BaIr2PdGa4 in R-3m, 193Ir Mössbauer spectroscopy / r²SCAN / Ir Mössbauer isomer shift with respect to iridium metal 0.02 mm/s
Co2RuIr in I-4m2, 193Ir Mössbauer spectroscopy / r²SCAN / Ir Mössbauer isomer shift with respect to iridium metal 1.03 mm/s
Ba2IrGa2 in R-3m, 193Ir Mössbauer spectrum / r²SCAN+rVV10 / Ir Mössbauer isomer shift with respect to iridium metal 0.34 mm/s
IrPtGa2 in P4/mmm, 193Ir Mössbauer spectrum / r²SCAN / Ir Mössbauer isomer shift with respect to iridium metal -0.80 mm/s
Ni5Ir4Si4 in I4/m, 193Ir Mössbauer spectroscopy / r²SCAN / Ir Mössbauer isomer shift with respect to iridium metal -0.45 mm/s
TmIr in Pm-3m, 193Ir Mössbauer spectroscopy / r²SCAN / Ir Mössbauer isomer shift with respect to iridium metal 1.20 mm/s / Ir quadrupole splitting 0.00 mm/s
CaLa3Ir in P-1, 193Ir Mössbauer spectroscopy / r²SCAN / Ir Mössbauer isomer shift with respect to iridium metal 3.65 mm/s
Pt2IrO6 in C2/m, 193Ir Mössbauer spectroscopy / r²SCAN+rVV10 / Ir Mössbauer isomer shift with respect to iridium metal -0.91 mm/s